rhombohedral NaLi2Au3C6 (R32) by r2SCAN meta-GGA → energy of formation 0.14 eV per atom
rhombohedral Ca2CoPt3 (R-3m) by PET-OMat-S (machine-learned potential) (remark: not the ground state) → energy of formation -0.73 eV per atom